Calculated properties

[DFT (r2SCAN)] amorphous Ga2O3 (a-Ga2O3), Ga atom (bonded to 4 O; 3.28 Å from the defect) at interstitial H (charge -1; as H on metal; nearest metals Ga at 1.6 Å, Ga at 1.8 Å, Ga at 2.8 Å, Ga at 2.9 Å and Ga at 3.0 Å) (remark: such values missed their lab check; a learned potential made the glass; usually not the lowest form at this charge): C_Q (e²qQ/h) of ⁷¹Ga = -14.4 MHz, asymmetry parameter of the nuclear quadrupole interaction = 0.64
[collision theory for hard spheres 5 Å across] gas-phase oxidative addition Ir(C2H4)(acac) + SiH2Cl2 -> Ir(SiH2Cl)(C2H4)(acac)Cl (acac = acetylacetonate), acac: acetylacetonate (remark: not checked against measurements; no saddle was found, and the real rate may be far lower; may be far slower at low pressure): upper bound on log10(k∞/cm³ molecule⁻¹ s⁻¹) at 100 °C = -9.6, upper bound on log10(k∞/cm³ molecule⁻¹ s⁻¹) at 200 °C = -9.5, upper bound on log10(k∞/cm³ molecule⁻¹ s⁻¹) at 300 °C = -9.5, upper bound on log10(k∞/cm³ molecule⁻¹ s⁻¹) at 400 °C = -9.5
[LDA on rescaled PBEsol geometries] TiN (Fm-3m), open-type step running in the [11-2] direction on the (111) facet with titanium termination, unreconstructed single-layer step, (375) vicinal, 7.4 Å terraces, second-lowest-energy PBEsol edge termination at midway chemical potentials, least-coordinated atom Ti with 2 neighbours, stoichiometric (remark: the same calculation in r2SCAN+rVV10 missed its lab check; the unreconstructed terrace may be unstable against steps): ledge formation energy per edge repeat unit = 772 meV, step line energy = 150.8 meV/Å
[DD-r2SCAN] 4H-SiC (P63mc), complex of H in an interstitial position and Sc at the Si position, quasi-cubic (k) Si site, total magnetic moment 1 μB for q = -1 and 0 μB for q = -2, metastable configuration for q = -1 (remark: one charge is never the lowest (negative U)): configuration-coordinate difference ΔQ between the q = -1 and q = -2 equilibrium geometries = 1.30 amu^½ Å, maximum displacement of any atom between the q = -1 and q = -2 geometries = 0.23 Å
[rev-vdW-DF2] Ru(acac)3 adsorbed on Ru(10-15) precovered with 4.1 CH3 per nm², 1.69 nm² cell, acac: acetylacetonate: shortest bond from adsorbate Ru to surface Ru = 2.59 Å, shortest O–Ru bond length between adsorbate and surface = 1.99 Å, shortest C–Ru bond length between adsorbate and surface = 2.23 Å, max. C-C bond length (adsorbate) = 1.52 Å, d_max(Ru-O) within the adsorbate = 2.10 Å, d_max(C-O) within the adsorbate = 1.36 Å
[DFT (r2SCAN)] Ni3Si (Pm-3m), Al at the Ni position (remark: not checked against measurements): defect formation energy of dissolved Al, chemical potentials fixed by bulk Al and bulk Ni = -0.49 eV
[r2SCAN+rVV10] hydroxylated monoclinic HfO2(001), with 7.6 bridging OH per nm², band of the O-H stretch of OH bonded to two Hf (one mode per cell) at the reacting site after the step O-H* + MoO2Cl2 → O-MoO2Cl* + HCl, 1.1 nm² cell (remark: not checked against measurements; the product may have lower forms): per-cell infrared absorption intensity for light polarized normal to the surface = 30 km/mol
[HSE06+D3(BJ)] interstitial H near the interface of amorphous Al2O3 on monolayer MoS2, 5.7 Å into the amorphous Al2O3 from interface 2, bonded to 1 O at charge +1, bonded to 2 Al at charge -1 (remark: one site in one model; one charge is only metastable; its depth differs with its charge; this method missed its lab check; includes rebonding): configuration-coordinate difference ΔQ between the +1 and -1 charge states = 7.8 amu^½ Å